Computed values

hydroxylated hexagonal La₂O₃(0001) with a surface OH concentration of 10.0 × 10¹⁴ cm⁻², surface O atom (bonded to 3 La, and to Zr of the adsorbate; 0.4 Å below the adsorbate-free surface's top heavy atom) beside the adsorbed product of the step O-Zr(C5H5)(NMe2)2* + H2O → O-Zr(C5H5)(NMe2)(OH)* + HNMe2 (earlier: ZrCp(NMe2)3 binds at O-H and loses NMe2 as HNMe2), areal coverage of 0.83 per square nanometer by HSE06 ΔSCF on r2SCAN+rVV10 geometries (remark: its lab check passed, but had no case like this; one of several forms of this termination; the surface is metastable, as it has a lower form; the substrate's O line converged slowly; the product may have lower forms; a little less sure, as it converged slowly) => XPS chemical shift of O 1s from the substrate component 0.21 eV
amorphous Al2O3 on β-Ga2O3(-201), O atom (bonded to 1 H at 1.03 Å and 3 Ga at 1.92 to 2.17 Å; bonded to the added H; 5.6 Å into the β-Ga2O3 from the interface) at an O vacancy with added 2 H (charge +4; 2.5 Å into the β-Ga2O3 from the interface) in a stack by HSE06 ΔSCF (remark: atoms' shifts narrowly missed their lab check; one small model of the interface; the glass has partly ordered; includes a wider rearrangement of the stack; atoms move off their sites; the passivant doesn't stay bonded at the defect) => O 1s core-level shift (CLS) relative to the mean line inside the defect-free β-Ga₂O₃ 2.88 eV
Hf0.5Zr0.5O2/SiO2 on Si(001), O atom (bonded to 1 Si at 1.63 Å and 1 Hf at 1.97 Å with an angle of 142°; 0.8 Å from the defect's centre; 0.8 Å into the amorphous SiO2 from the SiO2/Hf0.5Zr0.5O2 interface nearest the channel's lower face) at an O vacancy (charge 0; 0.8 Å into the amorphous SiO2 from the SiO2/Hf0.5Zr0.5O2 interface nearest the channel's lower face) in a stack by PBEsol ΔSCF on HSE06 geometries (remark: atoms' shifts narrowly missed their lab check; one small model of the interface; atoms move off their sites) => ΔBE of O 1s (reference: mean line inside the a-SiO₂ on top of the channel, defect absent) -1.02 eV, initial-state contribution to the O 1s core-level shift, referenced to the mean line in the defect-free amorphous SiO₂ on the channel's upper face -0.23 eV, final-state effect on the O 1s core-level shift relative to the mean O 1s line of pristine amorphous SiO₂ on the channel's upper face -0.79 eV
amorphous In-Zn oxide (In:Zn = 1:5), O atom (neighbours Zn at 1.87 Å (which has 4 O), Zn at 1.89 Å (4 O), In at 2.02 Å (6 O); 2.35 Å from the defect) at an O vacancy holding two H (charge 0; as two H on metals; the missing O was bonded to 2 In and 2 Zn; nearest metals Zn at 2.1 Å, Zn at 2.1 Å, In at 2.2 Å, In at 2.8 Å and Zn at 3.2 Å) by r2SCAN ΔSCF (remark: not checked against measurements; a learned potential made the glass) => O 1s BE shift vs. mean O BE of the defect-free film -0.82 eV
SiO₂/Si₀.₇₅Ge₀.₂₅(001) stack with the Si₀.₇₅Ge₀.₂₅ coherently strained to silicon, added O atom (bonded to 1 H at 0.96 Å and 1 Si at 1.64 Å with an angle of 119°; 0.6 Å into the amorphous SiO2 from the interface) at a Si dangling bond (backed by two Si and one Ge, a model of the Pb1 centre) with added OH (charge 0; 0.2 Å into the amorphous SiO2 from the interface) in a stack by PBEsol ΔSCF on HSE06 geometries (remark: atoms' shifts narrowly missed their lab check; one small model of the interface; the alloy is an ordered stand-in) => O 1s chemical shift from the average binding energy in the bulk-like region of the amorphous SiO₂ in the absence of the defect -1.52 eV, initial-state O 1s CLS vs. the mean line of the defect-free a-SiO₂ interior -0.54 eV, core-hole relaxation contribution to the O 1s chemical shift vs. the defect-free a-SiO₂ interior average -0.98 eV
o-phase Hf₀.₅Zr₀.₅O₂(100) on an amorphous SiO₂ layer, O atom (bonded to 2 Zr at 2.11 to 2.41 Å and 2 Hf at 2.16 to 2.27 Å; 2.2 Å from the defect's centre; 5.1 Å into the orthorhombic Hf0.5Zr0.5O2 from the interface) at an O vacancy (charge +2; 5.9 Å into the orthorhombic Hf0.5Zr0.5O2 from the interface) in a stack by PBEsol ΔSCF on HSE06 geometries (remark: atoms' shifts narrowly missed their lab check; one small model of the interface; the alloy is an ordered stand-in) => O 1s core-level shift relative to the same atom in the defect-free structure 0.48 eV, initial-state O 1s binding energy shift relative to the same atom in the defect-free structure 0.59 eV, final-state relaxation contribution to the O 1s BE shift vs. the same atom with no defect -0.11 eV
clean (-111)-oriented monoclinic HfO₂ surface, O atom (bonded to C and Si, and to Hf of the surface; one of 3 alike) of intact adsorbed Si(OEt)4, areal coverage of 0.76 per square nanometer by PBEsol ΔSCF on r2SCAN+rVV10 geometries (remark: not checked against measurements) => ΔEB(O 1s) relative to O bound to C and Si in gaseous Si(OC₂H₅)₄ 0.23 eV
clean Y₂O₃(111) (bixbyite, space group Ia-3), O atom (bonded to C, and to Y of the surface) of intact adsorbed HCOOH, areal coverage of 0.52 per square nanometer by PBEsol ΔSCF on r2SCAN+rVV10 geometries (remark: not checked against measurements; at best metastable, as a reacted form is lower) => ΔBE(O 1s) vs. O bonded to C in HCOOH(g) -3.51 eV
baddeleyite (O₂Zr), (Hf_Zr–Mg_Zr) defect complex, charge 0, atom: O with 1 O at 1.49 Å, 1 Mg at 2.06 Å and 1 Zr at 2.22 Å, 2.1 Å from the defect by r2SCAN ΔSCF (remark: such values missed their lab check) => oxygen 1s core-electron binding energy minus its value at the same site in the defect-free lattice 2.16 eV, O 1s core-level binding energy shift relative to the average over O sites in the perfect crystal 1.94 eV, initial-state contribution to the O 1s core-level shift relative to the same site in the perfect crystal 1.87 eV, final-state relaxation contribution to the O 1s BE shift from the perfect-lattice value at the same site 0.29 eV
SiO2 on Si(001), O atom (bonded to 2 Si at 1.64 to 1.65 Å with an angle of 136°; 3.5 Å from the defect's centre; 0.2 Å into the amorphous SiO2 from the interface) at a Si dangling bond (backed by three Si, a centre of the Pb family) (charge -1; 0.8 Å into the Si from the interface) in a stack by PBEsol ΔSCF on HSE06 geometries (remark: atoms' shifts narrowly missed their lab check; one small model of the interface) => O 1s chemical shift from the average binding energy in the bulk-like region of the amorphous SiO₂ in the absence of the defect -1.61 eV, initial-state O 1s CLS vs. the mean line of the defect-free a-SiO₂ interior -0.34 eV, core-hole relaxation contribution to the O 1s chemical shift vs. the defect-free a-SiO₂ interior average -1.27 eV
a-GaZnO (Ga:Zn = 1:2), O atom (of a hydroxyl; neighbours Ga at 1.92 Å (which has 4 O), Zn at 2.01 Å (4 O), Zn at 2.28 Å (5 O); H at 1.025 Å; 1.02 Å from the defect) at interstitial H (charge +1; as a hydroxyl; nearest metals Ga at 2.2 Å, Ga at 2.4 Å, Zn at 2.5 Å, Zn at 2.7 Å and Zn at 2.9 Å) by r2SCAN ΔSCF (remark: a learned potential made the glass; without the cell's charged background, about 0.2 eV higher per unit of positive charge) => O 1s BE shift vs. mean O BE of the defect-free film 1.10 eV
a-InGaZnO (In:Ga:Zn = 1:3:2), O atom (neighbours Ga at 1.83 Å (which has 4 O), Ga at 1.89 Å (4 O), Zn at 2.18 Å (5 O), In at 2.50 Å (6 O); 3.86 Å from the defect) at an O vacancy (charge +2; the missing O was bonded to 3 Ga; nearest metals Ga at 1.9 Å, Ga at 2.1 Å, Ga at 2.4 Å, Ga at 3.3 Å and Ga at 3.3 Å) by HSE06 ΔSCF on r2SCAN geometries (remark: not checked against measurements; a learned potential made the glass; includes a lasting rearrangement of the glass; without the cell's charged background, about 0.2 eV higher per unit of positive charge) => O 1s BE shift vs. mean O BE of the defect-free film 0.82 eV